KSrSb in P4/nmm | TASK | median optical excitation energy 5.085 eV
BaTiAs2O8 in P-3 | HSE06+BSE | median optical excitation energy 7.880 eV
calcium stannate in P4/mbm | r2SCAN+D3(BJ) | median optical excitation energy 9.134 eV
monoclinic indium tantalate, +2% (010) biaxial strain | r2SCAN | median optical excitation energy 8.015 eV | strain energy per atom 8.743 meV per atom | average in-plane stress (tensile positive) 5.963 GPa
ordered In0.6Al0.4Sb in R3m | r2SCAN | median optical excitation energy 3.462 eV
LiCu3ZrTe4 in P-43m | LAK | median optical excitation energy 4.192 eV
ordered KLi2Sb0.5As0.5 in Pmm2, +2.25% (001) biaxial strain | SCAN | median optical excitation energy 3.861 eV | strain energy per atom 3.864 meV per atom | average in-plane stress (tensile positive) 1.094 GPa
pentaborane in I4mm | HSE06+BSE | median optical excitation energy 9.015 eV
Mg6Cd2Zn4Te3S9 in Pm | PBEsol | median optical excitation energy 5.560 eV
Ca3Ga2O6 in I4/mmm, uniaxial [100] strain of +1% | TASK | median optical excitation energy 10.66 eV
Ta2O5 in C2/m, at 3 GPa | HSE06+BSE | median optical excitation energy 7.000 eV
ordered Cd0.25Mg0.75S in Pmm2 | r2SCAN | median optical excitation energy 7.310 eV